First-principles data

Al3Ta on amorphous HfO2 by r2SCAN (remark: a learned potential made the glass) -> workfunction of the detached gate metal 4.18 eV, unrelaxed work of separation 2.03 J/m2
a-Al2O3 covered by IrSi by r2SCAN (remark: a learned potential made the glass) -> workfunction of the detached gate metal 4.84 eV, unrelaxed work of separation 1.64 J/m2